Simulation summary

interstitial hydrogen near the interface between amorphous Al₂O₃ and the underlying amorphous SiO₂, within amorphous Al₂O₃, 1.5 Å off interface 1, attached to 1 O in charge state q = +1, to 2 Al in charge state q = -1; HSE06 (remark: one site in one model; a metastable level; the H stays a proton, with its electrons on the stack's own atoms; its depth differs with its charge; this method missed its lab check; includes rebonding); optical (vertical) transition level ε_opt(-1→0) with respect to the valence band maximum of amorphous Al₂O₃: 0.02 eV; E_relax after vertical transition (-1 → 0): 2.22 eV; mass-weighted atomic displacement on charge capture or emission, ΔQ (0/-1): 12.0 amu^½ Å